Simulation summary

Pt2GeSi [P21/m]; PBEsol; D(E_F): 0.237 states/eV per atom
intermetallic Ni₃Fe(100) slab [I4/mmm], 7.0 Å thick layer; MACE-MPA-0 (machine-learned potential); specific surface energy: 2.63 J/m^2